Simulation summary

| formula | space group | case | theory | result |
|---|---|---|---|---|
| MoFeY$_2$O$_7$ | Imma | double counting: following, kelvin: 600 | PBEsol+DMFT at 600 K | magnetic-ion share of the DOS at whichever edge of that gap has the smaller share 0.0 % |
| Bi$_2$AgRbSe$_4$ | Cmc2$_1$ | - | HSE06 | calculated band gap E$_g$ 1.19 eV |